Simulation summary

the reaction MoH2Cp2(g) + 5 N2H4(g) → Mo(s) + 10 HCN(g) + 11 H2(g) was studied in RPBE//rev-vdW-DF2 (remark: this method missed its lab check, putting depositions too far uphill), where its electronic energy of reaction equals 8.82 eV, its free energy of reaction, ΔGr, at 200 °C and a partial pressure of 1 bar for each gas equals -4.23 eV, its free energy of reaction, ΔGr, at 300 °C and a partial pressure of 1 bar for each gas equals -6.35 eV and its free energy of reaction, ΔGr, at 400 °C and a partial pressure of 1 bar for each gas equals -8.50 eV. the reaction Ru(C2H5)Cp(CO)2(g) + 7 HCOOH(g) → Ru(s) + 16 CO(g) + 12 H2(g) was studied in RPBE//rev-vdW-DF2 (remark: this method missed its lab check, putting depositions too far uphill), where its electronic energy of reaction equals 16.44 eV, its free energy of reaction, ΔGr, at 200 °C and a partial pressure of 1 bar for each gas equals 0.05 eV, its free energy of reaction, ΔGr, at 300 °C and a partial pressure of 1 bar for each gas equals -2.71 eV and its free energy of reaction, ΔGr, at 400 °C and a partial pressure of 1 bar for each gas equals -5.47 eV.